DFT results

[r2SCAN+rVV10] clean In0.5Ga0.5As(110) slab, surface In atom (bonded to 3 As, and to Cl of the adsorbate; 0.5 Å below the adsorbate-free surface's top heavy atom) beside intact adsorbed MoO2Cl2, surface coverage 0.69 nm⁻² (remark: the alloy is an ordered stand-in): distance from In to its nearest bonded As neighbour = 2.60 Å, longest In–As bond = 2.63 Å, d(In–Cl_ads) = 2.77 Å